Calculated properties

Within r2SCAN, TiTaAlC (P-3m1, trigonal) is found to have a ΔEf of -0.70 eV/atom.
Within r²SCAN+rVV10, Cs3BAs2 (C2/c, monoclinic) is found to have a theoretical density of 4.04 g cm⁻³, a decomposition energy ΔEd (compound minus competing phases) of -54 meV atom⁻¹ and an atomization energy per atom of 3.01 eV/atom. When Cs3BAs2 (phase not stated) is measured, the density is 3.929 g/cm³ (monoclinic, calculated from X-ray cell).
Ba3NiTa2O9 (P-3m1) was studied in PBEsol+DMFT at 600 K, paramagnetic, where its largest DMFT instantaneous on-site magnetic moment (z component) equals 1.92 μ_B, its DMFT long-time local moment along one axis in the paramagnetic state, maximum over sites equals 1.9 μ_B and its paramagnetic bandgap Eg calculated with DMFT equals 3.7 eV.
Within r2SCAN, Na2FeF4 (Pbam, orthorhombic) is found to have a ΔEf of -2.72 eV/atom.
Within r²SCAN+U, Na2Mn3F12 (R3, rhombohedral) is found to have a mean atomic volume of 13.3 A^3/atom.
Within r²SCAN+rVV10, MnNb2TeS3 (Cc) is found to have a magnetization M of 0.00 μB/atom.
CsAgCl2 (Cccm, orthorhombic) was studied in r2SCAN, where its ΔEf equals -1.42 eV/atom.
Within r2SCAN, Cu2O(OH)F (Cc) is found to have a theoretical density of 3.99 g cm⁻³ and an atomization energy per atom of 3.82 eV/atom.
Lu5Mn6C9 (I-43m, cubic) was studied in r2SCAN, where its theoretical density equals 8.75 g cm⁻³, its decomposition energy ΔEd (compound minus competing phases) equals 52 meV atom⁻¹, its atomization energy per atom equals 5.79 eV/atom and its DOS at EF equals 0.22 per eV per atom.
Within PBE, Y4Cu7Be2Si7 (P1) is found to have a bulk modulus B0 of 114 GPa.
Sr2Rh2Sn (Fdd2) was studied in r2SCAN, where its theoretical density equals 6.62 g cm⁻³, its decomposition energy ΔEd (compound minus competing phases) equals 39 meV atom⁻¹, its atomization energy per atom equals 4.08 eV/atom and its DOS at EF equals 0.62 per eV per atom.
2H-tin(IV) sulfide (P-3m1, trigonal) was studied in r²SCAN+rVV10, where its exfoliation energy equals 15.9 meV/Å^2, its monolayer ionization potential equals 7.11 eV, its areal magnetization of an isolated monolayer equals 0 μB per nm², its calculated smallest direct bandgap minus fundamental bandgap of an isolated layer equals 0.26 eV and its calculated Eg(monolayer) − Eg(bulk) equals 0.22 eV.
BaAu3 (Pm-3m, cubic) was studied in PBE, where its magnetization M equals 0.00 μB/atom.
lanthanum magnesium titanate (P21/c, monoclinic) was studied in r2SCAN, where its Debye velocity vD equals 4.30 km s⁻¹, its maximum sound velocity over all directions equals 7.16 km s⁻¹, its slowest speed of sound in any crystal direction equals 3.66 km s⁻¹, its polycrystalline acoustic impedance equals 41.1 MRayl and its κ_min (Cahill, 300 K) equals 1.24 W/(m K).
Within PBE, Sc3Sb (Pm-3m, cubic) is found to have a largest atomic magnetic moment of 0.47 μ_B, a saturation magnetisation μ_0M_s of 0.25 T, a spin polarization ratio at the Fermi energy (absolute value) of 1 % and an energy of the lowest non-ferromagnetic order relative to the ferromagnetic state of 15 meV per magnetic atom.
Within PBEsol, Tc2N (P63/mmc, hexagonal) is found to have a mean atomic volume of 11.0 A^3/atom.